[rev-vdW-DF2] bare rutile SnO2(110), ordered monolayer of the sulfonic acid C4H10O3S (R-SO3H → RSO3* + H*, R = butyl, H* on a surface anion), 2.33 × 10¹⁴ molecules/cm², 1 per cell (remark: this kind of calculation missed its lab check; sensitive to the slab's thickness; such changes were mostly too negative): change in work function on coating (the step in the vacuum level, with no band bending) = -1.96 eV
[PBE0-D3(BJ)/SMD//B3LYP-D4] the aqueous oxidation of the Ge-Si bond of Ge(SiH3)2(OH)-SiH3 (a cluster model of SiGe) by H2SO5, 3 further explicit waters, etchant at 1 mol/L, its parts already together, one-step oxidation (remark: this method missed its lab check; the change with temperature is unreliable; ωB97M-V's barriers for Ge and SiGe are far above those from measured etch rates): log10 of the Eyring rate per bond in s⁻¹ (80 °C, 1 mol/L of preassociated etchant) = 1.3, log10 of the Eyring rate per bond in s⁻¹ (130 °C, 1 mol/L of preassociated etchant) = 1.5
[rev-vdW-DF2] H adatom on Ru(10-15) precovered with 11.8 B atoms per nm², slab area 1.35 × 10⁻¹⁴ cm² per cell (remark: this method missed its lab check on clean surfaces): formation energy (against H2(g)) = -0.60 eV, change in adsorption energy from the clean surface (positive if weaker) = 0.04 eV
[rev-vdW-DF2] Ge(111), with one H on each top Ge atom, band of the antisymmetric C-H stretch of CH3 bonded to Si (6 modes per cell) at the reacting site after the step Ge-H* + SiMe3(NMe2) → Ge-SiMe3* + HNMe2, 1.2 nm² cell (remark: the product may have lower forms): mean length of the stretching bonds = 1.102 Å
[r2SCAN+rVV10//rev-vdW-DF2] reaction Ir(MeCp)(cod)* → Ir(MeCp)* + cod* on Ir(211), cod: 1,5-cyclooctadiene (remark: the same calculation in rev-vdW-DF2 missed its lab check; an adsorbate's ring lies on the surface, and has nearly left its metal; DFT didn't follow the whole path; an earlier saddle may be higher): activation barrier from the adsorbed reactant = 0.72 eV
[r2SCAN ΔSCF] orthorhombic Hf0.5Zr0.5O2 between TiN(111) electrodes with 5.6 more O per nm², O atom (bonded to 3 Ti at 2.18 to 2.19 Å and 2 Zr at 2.27 to 2.36 Å; 2.9 Å from the defect's centre; 1.3 Å outside the electrode's outer plane that the polarization points away from) at H on O's site (1.2 Å outside the electrode's outer plane that the polarization points away from) in a stack (remark: atoms' shifts narrowly missed their lab check; one small model of the interface; the oxide has a head-to-head domain wall; the shift's zero is unsure by a few tenths of an eV): core-level O 1s binding-energy shift (relative to the mean line 3 to 5.5 Å from the metal in the orthorhombic Hf0.5Zr0.5O2 without the defect) = -0.35 eV
[r²SCAN] Ru2Al3 (I4/mmm), In diffusion via vacancies, Al-site substitutional–vacancy pair, vacancy also on the Al site (remark: not checked against measurements; an upper bound; activation energies built on it missed their lab check): migration barrier (within the (001) plane) = 1.47 eV, upper bound on the migration barrier (in all three dimensions) = 3.91 eV, top of the highest hop in which the guest moves (above the lowest guest-vacancy pair) = 0.66 eV
[r2SCAN ΔSCF on r2SCAN+rVV10 geometries] pristine InAs(110), surface As atom (bonded to 3 In, and to W of the adsorbate; 0.4 Å below the adsorbate-free surface's top heavy atom) beside the adsorbed product of the step WF6 → WF5* + F*, at a coverage of 0.64/nm² (remark: its lab check passed, but had no case like this; its calibration, in a metal, may not carry over; the product may have lower forms; less sure, as electrons probably drifted into a level that the hole pulls down): core-level As 3d5/2 binding energy (from the vacuum level of the adsorbate-free surface, calibrated to one measured line) = 45.64 eV
[RPBE//rev-vdW-DF2] reaction Mo(CH2CHCH2)Cp(CO)2* → MoCp(CO)2* + CH2CHCH2* on Mo(111) (remark: this method puts whole depositions too far uphill): reaction energy (each species adsorbed separately) = -0.54 eV
[optB88-vdW//rev-vdW-DF2] reaction Al(CH3)3* → Al(CH3)2* + CH3* on Al/Ni-terminated NiAl(110) precovered with 2.4 acac per nm², 1.64 nm² cell, acac: acetylacetonate (remark: this method puts whole depositions too far uphill): reaction energy (each species adsorbed separately) = -0.58 eV
[LAK on r2SCAN geometries] non-crystalline In-Ga oxide of metal composition In:Ga = 2:1, Ga atom (bonded to 4 O; 3.99 Å from the defect) at an O vacancy with one H 4.1 Å away (charge -1; as H on metal; the missing O was bonded to 1 In and 2 Ga; the metals nearest to the vacant site are In at 1.6 Å, In at 1.6 Å, In at 2.9 Å, In at 3.2 Å and Ga at 3.5 Å) (remark: such values missed their lab check; a learned potential made the glass; metals trap two of the electrons, and in HSE06 such forms are almost never as stable as charge +1): quadrupole coupling C_Q of ⁷¹Ga = -21.2 MHz
[r²SCAN] 4H-SiC (P63mc), Cl on C's site next to interstitial O, 4H polytype, charge 0, Cs symmetry, further mode above the host's phonon bands: the only one, largest on a C with 4 Si as neighbours: harmonic wavenumber = 992 cm-1